* GaPS2TeSe [P1, no. 1]: r2SCAN meta-GGA (remark: without LO-TO splitting) highest Γ-point phonon frequency 507 cm^-1
* Cs3K2AuSb2 [R-3m, no. 166]: DFT (PBEsol) C33 40.81 GPa, C44 5.44 GPa, ν_VRH 0.277, polycrystalline longitudinal sound velocity 2.406 km s⁻¹, transverse acoustic velocity v_T in polycrystalline form 1.336 km s⁻¹, elastic Debye temperature θ_D 129.9 K
* potassium fluoroselenite [P21/m, no. 11]: r2SCAN meta-GGA min. optical phonon freq. at Γ (imag. as negative) 47.55 cm^-1
* AgPbBr3 [Pm], +2.4% biaxial strain in the (001) plane: r2SCAN meta-GGA E_strain 3.302 meV per atom, ⟨σ_∥⟩ (tension positive) 0.547 GPa